First-principles data

crystal & case & functional & remark & result \\
\hline
gas-phase reaction Al(C2H5)2(CH3) → Al(C2H5)(CH2)(CH3) + CH3 & - & ωB97M(2)//PBE0-D3(BJ) & not checked against measurements & reaction enthalpy at 298 K 346.5 kJ/mol \\
gas-phase GeCl(OH)3 fragmenting into Ge(OH)3 and atomic chlorine & - & CCSD(T)//ωB97X-D3(BJ) & not checked against measurements & bond dissociation energy at 0 K 4.18 eV \\
α-cristobalite SiO2(101) with 4.9 Q3 silanols per nm² & etch step (*NH)2(*O)SiF + HF(g) + H2O(g) → (*NH)(*O)SiF2···*NH2 + H2O(g) (HF adding across the Si-N back bond, with H2O as the proton's relay; NH in place of two of the site's O neighbours), 1.63 nm² cell & transition-state theory on ωB97M-V//r²SCAN+rVV10 with a CCSD(T) cluster correction & r2SCAN+rVV10 missed its lab check on barriers & log10 of the rate constant of crossing the barrier in s⁻¹ (from the adsorbed state, 25 °C) -4.9; log10 of the rate constant of crossing the barrier in s⁻¹ (from the adsorbed state, 250 °C) 2.2; log10 of the rate constant of crossing the barrier in s⁻¹ (from the adsorbed state, 600 °C) 5.9 \\
the gas-phase dissociative ionization e⁻ + BBr3(thf) → BBr3 + THF⁺ + 2 e⁻ & thf: tetrahydrofuran & PBE0-D3(BJ)//ωB97X-D3(BJ) & not checked against measurements & thermochemical threshold energy at 0 K 9.85 eV \\